Computed values

* YNiGa (Pnma): DFT (r2SCAN) net magnetization 0.00 μB per atom
* Th(PO$_{2}$F$_{2}$)(PO$_{4}$) (P2$_{1}$/c): r2SCAN+rVV10 net magnetization 0.00 μB per atom
* He$_{2}$CoFeF$_{6}$ (P4/mmm): r2SCAN+U net magnetization 0.00 μB per atom
* CoMnSi$_{2}$N$_{4}$ (P2$_{1}$): DFT (r2SCAN) net magnetization 0.00 μB per atom
* Gd3Bi (Pm-3m): DFT (r2SCAN) net magnetization 6.20 μB per atom
* Ruddlesden–Popper Cs$_{2}$PbI$_{2}$Cl$_{2}$: HSEsol net magnetization 0.00 μB per atom
* Sn2P2SeS5 (Pc): DFT (r2SCAN) net magnetization 0.00 μB per atom
* U$_{2}$Nb (P6/mmm): DFT (r2SCAN) net magnetization 0.00 μB per atom
* Tl$_{2}$HgBr$_{4}$ (Fd$\bar{3}$m): r2SCAN+rVV10 net magnetization 0.00 μB per atom
* Li3Al2H8(BH4) (Cmc21): DFT (r2SCAN) net magnetization 0.00 μB per atom
* CePt$_{4}$Al$_{4}$ (I4/mmm): DFT (r2SCAN) (remark: the magnetic order is undecided) net magnetization 0.13 μB per atom
* Re$_{3}$B (Cmcm): DFT-PBE net magnetization 0.00 μB per atom
* VW4Si2B (I4/mcm): DFT (r2SCAN) net magnetization 0.00 μB per atom
* Cs2RbI3 (C2/m): HSEsol net magnetization 0.00 μB per atom
* kuksite (Pb$_{3}$Zn$_{3}$(TeO$_{6}$)(PO$_{4}$)$_{2}$): hybrid DFT (HSE06) net magnetization 0.00 μB per atom
* KTiTe2 (R3m): r2SCAN+rVV10 (remark: the magnetic order is undecided) net magnetization 0.00 μB per atom
* MnCoB$_{4}$ (Pbam): DFT (r2SCAN) net magnetization 0.00 μB per atom
* erbium(III) chloride (C2/m): optB86b-vdW (remark: 4f moments left out) net magnetization 0.00 μB per atom
* CaU$_{3}$N$_{6}$ (P$\bar{3}$m1): DFT (r2SCAN) (remark: the magnetic order is undecided) net magnetization 0.20 μB per atom
* Sr$_{4}$Mn$_{4}$O$_{11}$ (Amm2): DFT-PBEsol net magnetization 0.00 μB per atom
* Hf$_{2}$WRe$_{3}$ (P6$_{3}$/mmc): DFT-PBE net magnetization 0.00 μB per atom
* NaGeCl3 (R-3): r2SCAN+rVV10 net magnetization 0.00 μB per atom
* Nb$_{4}$Co$_{4}$Si$_{7}$ (I4/mmm): DFT (r2SCAN) net magnetization 0.00 μB per atom
* YPt$_{2}$Si$_{2}$ (P4/nmm): DFT (r2SCAN) net magnetization 0.00 μB per atom
* CsRb$_{2}$Au$_{3}$P$_{2}$ (R$\bar{3}$m): r2SCAN+rVV10 net magnetization 0.00 μB per atom
* MnGeO$_{4}$ (I4$_{1}$md): DFT-PBEsol net magnetization 0.00 μB per atom
* VReIr (Pnma): DFT (r2SCAN) net magnetization 0.00 μB per atom
* Rb$_{3}$FeF$_{6}$ (Fm$\bar{3}$m): r2SCAN+U (remark: the magnetic order is undecided) net magnetization 0.50 μB per atom
* KMo(CO$_{3}$)$_{2}$ (R$\bar{3}$): DFT (r2SCAN) net magnetization 0.00 μB per atom
* MgSnO2(OH)2 (P1): r2SCAN+rVV10 net magnetization 0.00 μB per atom
* ordered Mg$_{0.75}$Zn$_{0.25}$S (P2/m): r2SCANh net magnetization 0.00 μB per atom
* TmMn$_{4}$Ge$_{2}$ (P4$_{2}$/mnm): DFT (r2SCAN) (remark: 4f moments left out) net magnetization 0.00 μB per atom